{"formula": "Yb2Ca2Sb2Te", "sg": "#19", "case": "temperature: 300", "xc": "r²SCAN+rVV10", "highest principal lattice thermal conductivity (LTC) at 300 K from an r2SCAN phonon BTE calculation [W m⁻¹ K⁻¹]": 1.30, "isotropic average of the lattice thermal conductivity tensor at 300 K without isotopic disorder (phonon Boltzmann equation, r2SCAN meta-GGA) [W m⁻¹ K⁻¹]": 1.32, "r2SCAN BTE 4ph share of heat-carrying phonon scattering at T = 300 K [%]": 5, "phonon MFP at 50% of cumulative κ_L at 300 K from the Boltzmann transport equation with r2SCAN [nm]": 29.7, "lattice thermal conductivity κ_a at 300 K from r2SCAN BTE calculations [W m⁻¹ K⁻¹]": 1.30, "b-axis κ_l at T = 300 K obtained by solving the BTE with the r²SCAN functional [W m⁻¹ K⁻¹]": 1.30}
{"formula": "AlGeTe", "sg": "R-3m", "xc": "r²SCAN+rVV10", "theoretical smallest direct bandgap minus fundamental bandgap of an isolated layer [eV]": 0.00, "depth of the highest occupied state below the vacuum level in an isolated layer [eV]": 5.02, "vacuum potential step across an isolated monolayer [eV]": 0.00, "theoretical ΔE_g (free-standing 1L − bulk) [eV]": 0.57, "2D magnetization M_2D of a freestanding layer [μB per nm²]": 0}
{"formula": "HgAsO3", "sg": "P-31m", "xc": "a calculation of effective masses (r²SCAN on HSE06's structure, without spin-orbit coupling)", "hole effective mass in the lightest direction [m0]": 0.37, "m_h* along the heaviest direction [m0]": 1.95, "vertical energy spacing from the valence band edge to the next band below [eV]": 0.92, "smallest splitting between the lowest and next conduction bands near the conduction band minimum [eV]": 3.77, "minimum splitting between the top two valence bands near the VBM [eV]": 0.74}
{"formula": "Zn12Y", "sg": "#139", "xc": "GGA-PBE", "ΔE_f [eV atom⁻¹]": -0.2}
{"formula": "L10 PdZn", "sg": "P4/mmm", "xc": "r²SCAN, from the optical spectrum", "intraband plasma frequency [eV]": 7.43}
{"formula": "RbSi2P3", "sg": "#115", "xc": "GGA-PBEsol", "D_calc [g cm⁻³]": 3.00, "Fermi-level density of states [per eV per atom]": 0.20}
{"formula": "SnYPSe", "sg": "#160", "xc": "r²SCAN+rVV10", "atomic volume [A^3/atom]": 25}
{"formula": "Cs2SiCl6", "sg": "#225", "xc": "r²SCAN+rVV10", "atomic volume [A^3/atom]": 28}
{"formula": "ZnC2N3", "sg": "#2", "xc": "optB86b-vdW", "atomic volume [A^3/atom]": 14}
{"formula": "CaLi5", "sg": "#191", "case": "element: Ca", "xc": "PBEsol, harmonic", "lowest Γ-point optical phonon frequency (PBEsol, negative if imaginary) [cm⁻¹]": -34, "highest zone-centre vibrational frequency in PBEsol neglecting LO–TO splitting [cm⁻¹]": 376, "minimum phonon wavenumber over wave vectors that double the unit cell (DFT-PBEsol, negative when imaginary) [cm⁻¹]": -71, "PBEsol minimum phonon frequency ω_min (negative if imaginary, otherwise set to 0) [cm⁻¹]": -71, "maximum phonon frequency (PBEsol) [cm⁻¹]": 400}
{"formula": "AgCsBr2", "sg": "#63", "xc": "r²SCAN, of the electrons alone, at long wavelengths", "double refraction": 0.037, "index of refraction (n)": 1.865}
{"formula": "IrSbTe", "sg": "#198", "case": "temperature: 300", "xc": "Boltzmann equation in PET-OMAD (on a structure that the potential relaxed and DFT didn't)", "Tr(κ_L)/3 at 300 K (BTE, ML interatomic potential) [W m⁻¹ K⁻¹]": 17.90, "highest principal lattice thermal conductivity at 300 K from the Peierls–Boltzmann equation with a machine-learned force field [W m⁻¹ K⁻¹]": 17.90, "lattice contribution to the thermal conductivity at 300 K, minimized over direction (Boltzmann equation, ML interatomic potential) [W m⁻¹ K⁻¹]": 17.9, "ratio of maximum to minimum directional lattice thermal conductivity at 300 K from the Boltzmann transport equation with a machine learning interatomic potential": 1.00, "isotopically pure mean κ_L at 300 K (MLIP, BTE) [W m⁻¹ K⁻¹]": 18.30, "mean frequency-normalised phonon linewidth at 300 K from MLIP-based Boltzmann transport [%]": 0.2}
{"formula": "AcScO3", "sg": "R-3c", "xc": "r²SCAN", "magnetic moment [μB/atom]": 0.0}
{"formula": "RuTcLaSi2", "sg": "#119", "xc": "GGA-PBEsol", "electron-phonon-coupling-weighted log-average phonon energy [meV]": 16.9, "London penetration depth λ_L in the clean limit [nm]": 67, "clean-limit coherence length [nm]": 535, "product λ⟨ω²⟩ of EPC constant and mean square phonon frequency [meV²]": 237}
{"formula": "NbMoSeS2", "sg": "P-1", "xc": "r²SCAN", "ΔE_f [eV atom⁻¹]": -1.0}
{"formula": "Cd3PtPd2Ra3", "sg": "#189", "xc": "GGA-PBE", "atomic volume [A^3/atom]": 29}
{"formula": "LaCoSi3", "sg": "I4mm", "xc": "r²SCAN", "ρ_ph(300 K) along the best-conducting direction (r2SCAN) [μΩ cm]": 25.96, "r2SCAN electrical resistivity anisotropy ratio (max/min)": 1.21, "ρ_ph(77 K) from Ziman's formula with r2SCAN [μΩ cm]": 2.77, "r2SCAN phonon-limited TCR at 300 K [% per K]": 0.398, "Drude relaxation time at 300 K (r2SCAN) [fs]": 12.0, "unscreened plasma frequency ω_p from the r²SCAN functional [eV]": 3.85}
{"formula": "Y2O2(O2)", "sg": "C2/m", "xc": "r²SCAN+rVV10", "magnetic moment [μB/atom]": 0.0}
{"formula": "Al3Tc2", "sg": "#164", "xc": "r²SCAN+rVV10", "magnetic moment [μB/atom]": 0.0}
{"formula": "CaNa5Rb2H4", "sg": "#123", "xc": "r²SCAN", "ΔE_f [eV atom⁻¹]": -0.2}
{"formula": "BaNa2K2P2", "sg": "#166", "xc": "r²SCAN+rVV10", "D_calc [g cm⁻³]": 2.70, "E_hull (compound itself excluded from the hull) [meV per atom]": 34, "cohesive energy [eV atom⁻¹]": 2.55}
{"formula": "Pd3Cs2S4", "sg": "#69", "xc": "derived from perturbation theory for the dielectric response (r²SCAN)", "maximum principal refractive index n_max": 2.63, "average transverse effective charge of palladium [e]": 0.51}
{"formula": "Ca4Rh6TlP6", "sg": "Im-3m", "xc": "PBEsol, at 300 K with vibrations", "V(300 K) from PBEsol including phonons [A^3/atom]": 17.23}
{"formula": "SnGaZnP3", "sg": "#8", "xc": "HSE", "theoretical E_g (direct) [eV]": 1.77, "D_calc [g cm⁻³]": 4.37, "E_hull (compound itself excluded from the hull) [meV per atom]": 13}